Calculated properties

PBEsol gives NbW₃Co₈ (space group P-4m2) a net spin moment of 0.12 Bohr magnetons per atom.
r2SCAN gives Cd₂Mn₂SSe₃ (space group P1) (-1.2% strain applied along the [001] axis) a net spin moment of 0.00 Bohr magnetons per atom.
WC gives Ca3Fe2O5Br2 (space group I4/mmm) (on the lattice of Ca3Fe2O5Cl2) a net spin moment of 0.63 Bohr magnetons per atom.
PBEsol gives Ni₃Li (space group Pmm2) a net spin moment of 0.31 Bohr magnetons per atom.
r2SCAN predicts that NiWO4 (space group P2/c) (at 2 GPa) has a net spin moment of 0.33 Bohr magnetons per atom.
OFR2 gives CrFe₃S₄ (space group P-43m) (remark: doubtful) a net spin moment of 1.00 Bohr magnetons per atom.
r2SCAN predicts that CsMnFeCl₆ (space group P-31c) (remark: not the ground state) has a net spin moment of 1.11 Bohr magnetons per atom.
HSE06 gives Co₂Pt₇ (space group P-31m) (in the Rh₂Pt₇ lattice) a net spin moment of 0.81 Bohr magnetons per atom.
HSE06 gives KUF6 (space group R-3) a net spin moment of 0.12 Bohr magnetons per atom.
r2SCAN gives LaMn2Sn2 (space group I4/mmm) a net spin moment of 0.00 Bohr magnetons per atom.
PBEsol predicts that Gd3HfO (space group P-4m2) has a net spin moment of 0.00 Bohr magnetons per atom.
r2SCAN gives FeCu₃C₆N₆ (space group P-31m) (-1.5% biaxial strain parallel to (11-20)) a net spin moment of 0.06 Bohr magnetons per atom.
r2SCAN gives VCrPt₆ (space group P4/mmm) (-0.75% biaxial strain parallel to (001)) a net spin moment of 0.53 Bohr magnetons per atom.
r2SCAN+D3(BJ) predicts that VSnPtSe₆ (space group Cm) (ferromagnetic order) has a net spin moment of 0.15 Bohr magnetons per atom.
vdW-DF-C09 gives Co₆N (space group P-31m) (ferromagnetic order) a net spin moment of 1.09 Bohr magnetons per atom.
LDA predicts that MnPt₂Al₄ (space group R-3m) has a net spin moment of 0.25 Bohr magnetons per atom.
r2SCAN gives TiAg₈ (space group I4/mmm) a net spin moment of 0.20 Bohr magnetons per atom.
r2SCAN gives MnTiVSe₄ (space group Cm) (two-up, two-down spin sequence) (remark: doubtful: the run may have ended in a false, metastable or unconverged electronic or spin state) a net spin moment of 0.00 Bohr magnetons per atom.
rVV10 predicts that cubic NiO (remark: not the ground state) has a net spin moment of 0.92 Bohr magnetons per atom.
PBEsol gives VFeNi₂ (space group P4/mmm) (+1% biaxial (001) strain at constant perpendicular cell length) (remark: doubtful) a net spin moment of 0.22 Bohr magnetons per atom.
LDA predicts that LiLuNiSi (space group F-43m) (in the LiScNiSi lattice) has a net spin moment of 0.00 Bohr magnetons per atom.
r2SCAN predicts that BaScRhO₆ (space group P-31c) has a net spin moment of 0.22 Bohr magnetons per atom.
r2SCAN gives Co5Ir (space group P4/mmm) a net spin moment of 1.67 Bohr magnetons per atom.
r2SCAN gives Mg₂FePtO₆ (space group R-3) a net spin moment of 0.40 Bohr magnetons per atom.